Boltzmann equation in the hybrid HSE06 predicts that Mg$_{2}$GaAsN$_{4}$ [No. 31] (temperature: 500) has a mean lattice thermal conductivity at 500 K by the Boltzmann equation in HSE06 of 31.87 W/(m K), a lattice thermal conductivity in its worst direction at 500 K by the Boltzmann equation in HSE06 of 24.15 W/(m K), a ratio of the best direction's lattice thermal conductivity to the worst's at 500 K by the Boltzmann equation in HSE06 of 1.50, a mean width of the phonons, as a share of their frequency, at 500 K by the Boltzmann equation in HSE06 of 0.97 % and a share of the lattice thermal conductivity that is tunnelling between modes at 500 K by the Boltzmann equation in HSE06 of 1.13 %.